CsKPdSi2 (space group P-6m2) by HSE06 (remark: without LO-TO splitting) => highest Γ-point phonon frequency 668 cm-1
ordered CaZn₂STe₀.₅Se₁.₅ (space group C2) by LDA => harmonic average of the effective mass of holes over crystal directions 0.981 mₑ
ordered In₀.₅Ga₀.₂₅Al₀.₂₅N (space group Pm) by HSE06 => avg. NN distance at the N site (4 neighbors) 2.045 Å
L10 AuCu (space group P4/mmm), +2% strain along [100], no Poisson relaxation by GGA-PBEsol (remark: doubtful) => total energy per atom referenced to zero strain 4.110 meV per atom
ordered Ga₀.₂₅Al₀.₇₅P₀.₂₅As₀.₇₅ (space group Pmm2) by SevenNet-l3i5+D3(BJ) (machine-learned potential) => average volume per atom 22 Å3/atom
Ga₄CN₂O (space group I4̄2m) by r2SCAN+D4 => lowest ω_opt(Γ) (< 0 if imaginary) 171.6 cm-1, mean high-frequency relative permittivity 5.742, directionally averaged long-wavelength refractive index 2.396, extraordinary minus ordinary refractive index -0.002
Ba₂Ir₂RhAuB₄ (space group C222) by HSE06 (remark: without LO-TO splitting) => highest Γ-point phonon frequency 660 cm-1
Ca2HfZrSb4 (space group P2/m) by LDA (remark: doubtful: it includes the strain energy of another functional's geometry) => E_f -0.8 eV per atom